First-principles data

* zinc-blende AlP (F-43m), (110) surface, 5.8 Å film: GGA-PBE CBM depth below vacuum 5.19 eV
* chalcopyrite CuAlTe2 (110), 8.6 Å film: GGA-PBE CBM depth below vacuum 4.03 eV
* In3AlGaN2As3 (010) (Cm, No. 8), 5.8 Å film: r2SCAN meta-GGA CBM depth below vacuum 4.34 eV
* β-Sn3N4 (0001) (P63/m, No. 176), 6.9 Å film: LAK CBM depth below vacuum 5.52 eV
* GeSb2S2Te2 (R3m, No. 160), sheet, 1 layer: TPSS (remark: doubtful) CBM depth below vacuum 5.87 eV
* Ga4AlP5 (100) (Imm2, No. 44), 7.8 Å film: PBE+D4 CBM depth below vacuum 4.19 eV
* ZnGeN2 (11-20) (R3m, No. 160), 9.7 Å film: GGA-PBE CBM depth below vacuum 5.05 eV
* SnSi2Ge3 (I-4m2), (100) surface, 6.1 Å film, hydrogen-capped: GGA-PBE CBM depth below vacuum 3.40 eV
* chalcopyrite ZnSnP2 (I-42d), (110) surface, 7.9 Å film: DFT-LDA CBM depth below vacuum 4.75 eV [experiment: ZnSnP2 (chalcopyrite, I-42d): electron affinity 4.25 eV]
* Sn2CdSeTe2 (010) (P21/m, No. 11), 8.8 Å film: DFT-LDA CBM depth below vacuum 4.39 eV
* In2SeS (Cm), sheet, 2 layers: DFT-LDA (remark: doubtful) CBM depth below vacuum 4.75 eV
* CaGaGeH (P3m1), (11-20) surface, 8.3 Å film: LAK CBM depth below vacuum 3.49 eV
* Hf2ZrS6 (C2/m, No. 12), sheet, 2 layers: vdW-DF-C09 CBM depth below vacuum 5.32 eV
* BaTa2O6 (100) (Pbam, No. 55), 12.2 Å film: DFT-LDA CBM depth below vacuum 3.55 eV
* ScCl3 (R-3, No. 148), sheet, 2 layers: PBE+D3(BJ) CBM depth below vacuum 4.32 eV
* CNH6F (R3m), sheet, 2 layers: DFT-LDA (remark: doubtful) CBM depth below vacuum 5.09 eV
* ZnCd3Se4 (I-42m, No. 121), sheet, 2 layers: PBE+D3(BJ) CBM depth below vacuum 4.44 eV
* CaHF (F-43m), (110) surface, 11.5 Å film: GGA-PBE CBM depth below vacuum 0.96 eV
* InGa4Sb5 (R3m), (11-20) surface, 4.4 Å film: GGA-PBEsol CBM depth below vacuum 3.89 eV
* HfTiS2Se2 (Pm, No. 6), sheet, 1 layer: PBE+D3(BJ) CBM depth below vacuum 5.45 eV
* α-SnO (P4/nmm), sheet, 3 layers: DFT-LDA CBM depth below vacuum 3.78 eV [experiment: SnO (P4/nmm): electron affinity 3.8 eV (printed film about 4 nm thick, UPS)]
* Sb4S3Te3, neutral S_Te (site 1 of 3) in a sheet, 20-atom cell: GGA-PBE (remark: doubtful) CBM depth below vacuum 4.23 eV
* SnBiSbSe4 (R3m, No. 160), sheet, 1 layer: r2SCAN+rVV10 (remark: doubtful) CBM depth below vacuum 4.98 eV
* CsCl-type CsI (110), 13.2 Å film: GGA-PBE CBM depth below vacuum 1.60 eV [experiment: CsI (Pm-3m): electron affinity 0.1 eV]